crystal; space group; case; functional; result
Sc3AlB2N6; Cm, no. 8; cell parameters taken from Ga3AlB2N6; rev-vdW-DF2; "avg. NN distance rNN 1.691 angstrom; first-shell ⟨d⟩ at the Sc site 2.049 angstrom"
Fe3GaN; Pm-3m, no. 221; -; PBEsol; formation enthalpy -0.3 eV/atom